formula, symmetry, system, functional, remark, result
O vacancy with 2 N in place of 2 O beside it near the interface of monoclinic HfO2(001) on amorphous SiO2, -, "m-HfO2 side of interface 1, defect-interface separation 0.7 Å", TASK, one site in one model; a nearby site is lower; a lower state of another sort isn't counted; the same calculation in HSE06 missed its lab check, transition level above valence band of monoclinic HfO2 (+2/0) 1.29 eV
"diamond(111), with one H on each top C atom", -, "etch step (*C)3CH + HF(g) → (*C)2CHF + *CH (HF breaking the C-C back bond), 0.88 nm² cell", transition-state theory on RPBE//r2SCAN+rVV10, r2SCAN+rVV10 missed its lab check on barriers, "log10 of the rate of crossing the barrier in s⁻¹ (from the gas at 1 Torr, per free site, 25 °C) -96.2; log10 of the rate of crossing the barrier in s⁻¹ (from the gas at 1 Torr, per free site, 250 °C) -53.7; log10 of the rate of crossing the barrier in s⁻¹ (from the gas at 1 Torr, per free site, 600 °C) -31.1"
"the aqueous conversion of [Sn(H2PO4)2(H2O)] (distorted trigonal pyramidal, singlet, ligand bound by 2 phosphoryl O, protonated at phosphoryl O ×4) to [Sn(H2PO4)2(H2O)2] (seesaw, singlet, ligand bound by 2 phosphoryl O, protonated at phosphoryl O ×4)", -, "balanced by liquid water; ligand, in any protonation state: phosphate", PBE0-D3(BJ)/SMD//B3LYP-D4 with no outer waters, not checked against measurements, standard Gibbs energy change at 25 °C 11.2 kJ/mol
monoclinic ZrO2, P21/c, "Sc(Zr)-Sc(Zr) pair, -1 charge state, S = 1/2, symmetry close to C1", PBEsol on HSE06 geometries, this charge is never the stable one, net spin on all the O atoms 1.05 electrons; net spin on all the Sc atoms -0.02 electrons; net spin on all the Zr atoms -0.03 electrons
layered hexagonal (held flat) GaN with Li on 8.33% of the cation sites and P on 8.33% of the cation sites, -, "stress-free, one quasi-random Ga40Li4P4N48 cell", LDA, not checked against measurements, energy relative to the wurtzite phase 344.2 meV per formula unit
H-terminated Si(111) with 7.8 H per nm² replaced by Cl, -, "one impact of a neutral 50 eV Ar atom, normal incidence, impact parameter 1.72 Å to Cl (2.1 Å above the top) and 1.72 Å to Si (at the top), slab at 0 K, depths below the host's highest atom, negative above it", r2SCAN molecular dynamics, "one trajectory, not a mean", kinetic energy of the slab (at 0.8 fs) 0.00 eV; kinetic energy of the slab (at 5 fs) 0.00 eV; kinetic energy of the slab (at 9.2 fs) 0.00 eV; kinetic energy of the slab (at 13.5 fs) 0.06 eV; kinetic energy of the slab (at 17.9 fs) 0.69 eV; kinetic energy of the slab (at 22.5 fs) 2.78 eV
the gas-phase ligand exchange Hf(CH3)2F2 + Al(CH3)3 → Hf(CH3)3F + Al(CH3)2F, -, -, ωB97X-D3(BJ), -, reaction entropy at 298 K and 1 bar 20.6 J/(mol K); zero-point contribution to the reaction enthalpy -3.0 kJ/mol
gaseous PO2, -, name: phosphorus dioxide, binary-encounter-Bethe (BEB) theory on G0W0 levels//ωB97X-D3(BJ), not checked against measurements, "electron-impact ionization rate coefficient (Maxwellian electrons, kT = 2 eV) 4.2e-17 m³/s; electron-impact ionization rate coefficient (Maxwellian electrons, kT = 3 eV) 5.2e-16 m³/s; electron-impact ionization rate coefficient (Maxwellian electrons, kT = 5 eV) 4.7e-15 m³/s; electron-impact ionization rate coefficient (Maxwellian electrons, kT = 10 eV) 3.1e-14 m³/s"
missing Si atom close to the Si3N4/Si(111) heterointerface, -, "depth 0.7 Å in Si (interface 1), 1 N + 3 Si coordination", HSE06, one site in one model; a nearby site is lower; a lower state of another sort isn't counted; the defect moves or rebonds away from this site; includes a wider rearrangement of the stack; this method missed its lab check, effective correlation energy U (charge +1) 0.05 eV; effective correlation energy U (charge 0) 0.29 eV
a-Ga2O3, -, "O atom (bonded to 3 Ga; 3.41 Å from the defect) at interstitial H (charge -1; as a hydroxyl; nearest metals Ga at 2.5 Å, Ga at 2.5 Å, Ga at 2.7 Å, Ga at 2.9 Å and Ga at 3.1 Å)", r2SCAN, such values missed their lab check; a learned potential made the glass; metals trap two of the electrons, quadrupole coupling C_Q of ¹⁷O 5.27 MHz; field-gradient asymmetry η 0.38
elementary step Ru(acac)2(CO)2(ads) → Ru(CH3C(O)CHC(CH2)O)(acac)(CO)2(ads) + H(ads) on CH3-precovered Ru(10-15) (4.1 CH3/nm²), -, "1.69 nm² cell, acac: acetylacetonate", harmonic transition-state theory on optB88-vdW//rev-vdW-DF2, "the same calculation in rev-vdW-DF2 missed its lab check on clean surfaces' barriers; any barrier to entering the layer is left out; may be too fast, as any rise to the separated fragments isn't counted", "log10 of the reaction probability per collision from the gas (300 °C, if the layer doesn't block it) 0.0"
interstitial H near the interface of Si2N2O on Si(001), -, "0.5 Å into the Si from interface 1, bonded to 1 Si at charge +1, bonded to 1 Si at charge -1", HISS, one site in one model; a metastable level in HSE06; not converged with the cell's size; the same calculation in HSE06 missed its lab check, transition level above valence band of Si (0/-1) 0.71 eV
tetragonal (P42/nmc) ZrO2 with Tb on 12.5% of the cation sites and compensating vacancies on 3.12% of the O sites, -, "stress-free, one quasi-random Zr28Tb4O62 cell", HSE06, "not checked against measurements; the tetragonal cell is distorted, and is tetragonal only on average", shortest edge of the pseudocubic cell 5.133 Å; middle edge of the pseudocubic cell 5.134 Å; longest edge of the pseudocubic cell 5.162 Å
cubic Ni3Si, Pm-3m, point defect Hf(Ni), r2SCAN, -, Bader charge of Hf 1.53 e; magnetic moment of Hf 0 μB; relaxation volume 12.7 Å³; shortest Hf-Ni distance 2.52 Å; shortest Hf-Si distance 2.68 Å
substitutional Ta on the Ti site 1.3 Å below the Si-terminated C49-TiSi2(021) surface, -, b the longest axis and a the shortest, BEEF-vdW on rescaled rev-vdW-DF2 geometries, the same calculation in rev-vdW-DF2 missed its lab check on pure metals; the real surface would probably be partly covered by its own adatoms, "substitution energy (Ta taken from solid Ta, Ti returned to solid Ti) 0.46 eV; segregation energy (from the like site 4.5 Å deep, negative if this site is favored) -0.09 eV"
corundum (Al2O3), -, "point defect C(i), most stable geometry for each charge state", HSE06, a doubtful state; not checked against measurements, "relaxation volume (charge -2, Fermi level at the valence band top) 15.1 Å³; relaxation volume (charge -2, Fermi level at the conduction band bottom) -1.3 Å³; slope of the formation energy with tensile biaxial strain in the (001) plane (charge -2, Fermi level at the valence band top) -651 meV/%; slope of the formation energy with tensile strain under uniaxial stress along [100] (charge -2, Fermi level at the valence band top, minimum over orientations) -253 meV/%; slope of the formation energy with tensile strain under uniaxial stress along [100] (charge -2, Fermi level at the valence band top, maximum over orientations) -209 meV/%"